Simulation summary

| formula | symmetry | functional | remark | result |
|---|---|---|---|---|
| C4H10AuO2PSe2 | Iba2 | r2SCAN+rVV10 | - | electrons per atom (filled shells, P 3p) 1.5; band centre from the valence band top (filled shells, P 3p) -6.66 eV; electrons per atom (filled shells, O 2p) 4.4; band centre from the valence band top (filled shells, O 2p) -6.03 eV; electrons per atom (filled shells, Se 4p) 4.5; band centre from the valence band top (filled shells, Se 4p) -3.10 eV |
| C10H14CoN4O8 | P-1 | r2SCAN+rVV10 | - | other spins edge below the valence band top 0.17 eV; other spins edge above the conduction band bottom 0.01 eV |
| TaSe2 | C2/m | r2SCAN+rVV10 | - | states at Fermi level with spin-orbit coupling 0.42 per eV per atom |
| CaCu3Al2 | Cmmm | r2SCAN | - | interband ε2 (0.5 eV) 110; interband ε2 (0.75 eV) 59; interband ε2 (1 eV) 24; interband ε2 (1.25 eV) 16; interband ε2 (1.5 eV) 11; interband ε2 (2 eV) 8.8 |
| Sc2Fe2CP2 | C2/m | r2SCAN with spin–orbit coupling | - | magnetic anisotropy constant 0.27 MJ/m³; magnetic anisotropy energy 0.077 meV per magnetic atom |
| CaScZn17 | R3m | r2SCAN | - | permittivity at 633 nm (ε1) -0.36; permittivity at 633 nm (ε2) 26 |
| Mg4NiCu3 | P4/mmm | r2SCAN | - | volume 14.8 Å³ per atom |
| CuAu2Ga2 | Cmc21 | r2SCAN | - | volume 16.1 Å³ per atom |
| Na4PuO4(OH)3·2H2O | P-1 | r2SCAN+U | - | energy above hull 0.0 meV/atom; density 3.54 g/cm³ |
| CaRu4B4 | P42/nmc | r2SCAN | - | interband ε2 (0.5 eV) 68; interband ε2 (0.75 eV) 29; interband ε2 (1 eV) 27; interband ε2 (1.25 eV) 31; interband ε2 (1.5 eV) 33; interband ε2 (2 eV) 22 |
| RbRh(SeO4)2 | R-3 | r2SCAN shifted to the HSE06 gap | - | onset of direct absorption at 1 per μm 4.01 eV; calculated onset above band gap 0.15 eV; onset of direct absorption at 10 per μm 4.27 eV; direct absorption at 589 nm 0.00 per μm; efficiency of an ideal solar cell 0.5 μm thick by direct absorption 0.0 % |
| MgAg2Ga | P63/mmc | r2SCAN | - | colour CIELAB (L*) 84; colour CIELAB (a*) 3; colour CIELAB (b*) 2; colour CIELAB (C*) 4 |
| FeVO4-I | - | r2SCAN+U | - | electron mass (at 16° from [1−10]) 15 m_e; electron mass (at 6° from [110]) 23 m_e |
| Am6MoO12 | R-3 | r2SCAN | - | electrons per atom (filled shells, O 2p) 4.7; band centre from the Fermi level (filled shells, O 2p) -4.42 eV |
| Na2NbOF5 | Cm | r2SCAN | - | distance to the next valence band 0.08 eV |
| MgMnGaO4 | P4122 | r2SCAN+U | - | electrons per atom (filled shells, O 2p) 5.2; band centre from the valence band top (filled shells, O 2p) -3.63 eV |
| CsBa2YBr8 | P2/m | r2SCAN+rVV10 | - | hole mass (at 7° from a) 0.72 m_e; hole mass (at 7° from the normal to the ab plane) 9.2 m_e |
| K2ScNp3O12 | R-3m | r2SCAN | - | volume 17.8 Å³ per atom |
| Na2PuSbSe4 | P2/m | r2SCAN+rVV10 | - | volume 25.9 Å³ per atom |
| Sc4NiAl3 | P4/mmm | r2SCAN | metallic, and in good metals electrons carry most of the heat | bulk over shear modulus 2.06; longitudinal sound speed 6.34 km/s; transverse sound speed 3.44 km/s; mean sound speed 3.84 km/s; Debye temperature 434 K; minimum lattice thermal conductivity 1.1 W/(m K) |
| Hg2SnF6 | P-1 | r2SCAN+rVV10 | - | mean Bader charge (Hg) 0.81 e; mean Bader charge (Sn) 2.83 e; mean Bader charge (F) -0.74 e |
| Li4Sr2CaAs4 | Immm | r2SCAN | - | volume 20.7 Å³ per atom |
| Co2RuInC | P4/mmm | r2SCAN | - | field gradient Vzz (Co) -3.00 ×10²¹ V/m²; field gradient's asymmetry (Co) 0.34; quadrupole coupling size (Co) 30.5 MHz; highest NQR line (Co) 6.46 MHz; field gradient Vzz (Ru) -6.96 ×10²¹ V/m²; field gradient's asymmetry (Ru) 0.00 |
| Ba2HgBi2 | Cmc21 | r2SCAN+rVV10 | - | states at the Fermi level 0.006 per eV per atom |
| MgTiF5 | C2/c | r2SCAN+U | - | mean Bader charge (Mg) 1.81 e; mean Bader charge (Ti) 2.22 e; mean Bader charge (F) -0.81 e |
| Ti4Mn2Si5 | Ibam | r2SCAN | - | nearest neighbours (Mn–Si) 2.41 Å; nearest neighbours (Ti–Si) 2.45 Å; nearest neighbours (Si–Si) 2.46 Å |
| O3-NaTiS2 | R-3m | r2SCAN | - | net magnetic moment 0.00 μB per atom |
| Na5GaGe2 | P21/m | r2SCAN | - | mean Bader basin volume (Na) 12.0 Å³; mean Bader basin volume (Ga) 37.2 Å³; mean Bader basin volume (Ge) 56.5 Å³ |
| MgPd9Sn2 | P4/mmm | r2SCAN | - | permittivity at 633 nm (ε1) -7.8; permittivity at 633 nm (ε2) 30 |
| KLi2Bi3S6 | C2/m | r2SCAN | - | energy above hull 28 meV/atom; cohesive energy 3.23 eV/atom; density 4.98 g/cm³; formation energy with spin-orbit coupling -0.763 eV/atom |
| LaY2Ag2Al7 | R-3m | r2SCAN | - | mean Bader basin volume (La) 22.8 Å³; mean Bader basin volume (Y) 17.0 Å³; mean Bader basin volume (Ag) 23.8 Å³; mean Bader basin volume (Al) 19.3 Å³ |
| Bi3In5S12 | Ia-3d | r2SCAN+rVV10 | - | mean Bader basin volume (Bi) 22.1 Å³; mean Bader basin volume (In) 17.5 Å³; mean Bader basin volume (S) 27.8 Å³ |